First-principles data

Ni–Pd pair (neutral atoms, isolated), spin treatment: unrestricted, state: lowest found; scalar-relativistic r²SCAN; expectation value of S² (0.7 Å apart) 0.00; expectation value of S² (0.8 Å apart) 0.00; expectation value of S² (0.9 Å apart) 0.00; expectation value of S² (1 Å apart) 0.00; expectation value of S² (1.1 Å apart) 0.30; expectation value of S² (1.2 Å apart) 0.21
gaseous In(OEt), name: ethoxoindium; B2GP-PLYP-D3(BJ)//ωB97X-D3(BJ) (remark: not checked against measurements); vertical ionization energy 8.67 eV; adiabatic ionization energy 8.28 eV; adiabatic electron affinity 0.13 eV; anion vertical detachment energy 0.19 eV
diamond cubic Si (Fd-3m), Ge on Si's site next to a vacancy of Si, net spin 1 μB at charge +1 and 0 μB at charge 0; HISS + one-dimensional multiphonon theory with HSE06 coupling (remark: the spin is unsure; a lower electronic state was found; the carrier changes its orbital on the way; from an extrapolated curve; near or past the s-wave limit, so it only shows fast capture; such values missed their lab check badly, and real capture can be far faster); direct multiphonon capture cross-section at 300 K (hole capture at charge 0) 7.7e-14 cm²
the reaction IrO(acac)* → Ir(acac)* + O* on Ir(111), acac: acetylacetonate; harmonic transition-state theory on r²SCAN+rVV10//rev-vdW-DF2 (remark: the same calculation in rev-vdW-DF2 missed its lab check on barriers); log10 of the forward rate constant in s⁻¹ (200 °C) 5.8; log10 of the forward rate constant in s⁻¹ (300 °C) 7.1; log10 of the forward rate constant in s⁻¹ (400 °C) 8.0; log10 of the backward rate constant in s⁻¹ (300 °C, per site at unit coverages) 6.5
am-InGaZnO4, Zn atom (bonded to 4 O; 3.62 Å from the defect) at interstitial H (charge -1; as H on metal; nearest metals In at 1.8 Å, In at 1.9 Å, Ga at 3.1 Å, Ga at 3.2 Å and Zn at 3.4 Å); r²SCAN (remark: such values missed their lab check; a learned potential made the glass; usually not the lowest form at this charge; includes a lasting rearrangement of the glass); quadrupole coupling C_Q of ⁶⁷Zn 20.3 MHz; field-gradient asymmetry η 0.74
a free-standing (100) film of 6 cation layers cut from rutile (P42/mnm) TiO2, at +2% biaxial strain, bare; r²SCAN+rVV10 (remark: not checked against measurements); mean cation Bader charge in cation layer 1 (counted from the surface, mean of both faces) 2.27 e; mean cation Bader charge in cation layer 2 (counted from the surface, mean of both faces) 2.35 e; mean cation Bader charge in cation layer 3 (counted from the surface, mean of both faces) 2.36 e
amorphous Si3N4, surface groups: 4.3 NH2/nm² + 4.3 NH/nm², bis(ethylcyclopentadienyl)ruthenium adsorbed on a full inhibitor layer of benzoic acid (bound by PhCOOH + NH2* → C7H5O2* + NH3; 4.3 per nm²), 1.16 nm² slab cell, gas phase at 10 Pa; transition-state theory on optB88-vdW//r²SCAN+rVV10 (remark: not checked against measurements; one patch of a glass that a learned potential made; the slab has a lower form; with estimated vibrations); log10 of the equilibrium fractional coverage by the intact molecule, ignoring reactions (250 °C) -6.3
Ni3Al (Pm-3m), one Cl atom captured by the Al monovacancy, Cl adjacent to 12 Ni; r²SCAN (remark: not checked against measurements; run without spin, though r2SCAN would give the crystal moments; the small cell strains the interstitial, raising its energy); binding energy of interstitial Cl to the vacancy (positive if they attract, without zero-point energy) 3.81 eV; binding energy of interstitial Cl to the vacancy (positive if they attract, with zero-point energy) 3.85 eV
gas-phase reaction SiCl3I → SiCl3 + I; rev-vdW-DF2//PBE0-D3(BJ); reaction enthalpy at 298 K 281.4 kJ/mol
Mo(100) slab, initially bare, with Cl surface coverage of 1.3 atoms per square nanometre, reaction 1/2 Cl2(g) → Cl(surface), A = 0.79 nm² per surface cell; r²SCAN+rVV10 (remark: this method missed its lab check; a rebuilt layer, which a real surface needn't reach; r2SCAN+rVV10's magnetism here may be an artefact); mean reaction energy (from zero up to this coverage) -3.46 eV
orthorhombic Hf0.5Zr0.5O2 slab between the (111) surfaces of two TiN electrodes, N atom (bonded to 3 Ti at 2.10 to 2.15 Å and 2 Zr at 2.15 to 2.19 Å; 3.6 Å from the defect's centre; 1.3 Å outside the electrode's outer plane that the polarization points towards) at Al on Ti's site (in the electrode's outer plane that the polarization points towards) in a stack; r²SCAN ΔSCF (remark: atoms' shifts narrowly missed their lab check; one small model of the interface; includes a wider rearrangement of the stack; atoms move off their sites; the stack's own moments are left out); core-level N 1s binding-energy shift (relative to the same atom without the defect) -0.35 eV
Cl occupying the oxygen site in amorphous 5:1:6 In-Ga-Zn oxide, E_F at the conduction band edge, referenced to half the total energies of Cl2 and O2; HISS (remark: a learned potential made the glass; not checked against measurements; some sites trap no further electrons); standard deviation over sites of the formation energy (charge +1) 0.42 eV